DFT results

crystal & space group & theory & result \\
\hline
MnP-type WP & Pnma & rev-vdW-DF2 & nearest-neighbor P-P distance 2.814 Å; shortest phosphorus-tungsten distance 2.471 Å; nearest-neighbor W-W distance 2.859 Å \\
skutterudite rhodium triphosphide & - & rev-vdW-DF2 & nearest-neighbor P-P distance 2.256 Å; shortest phosphorus-rhodium distance 2.354 Å \\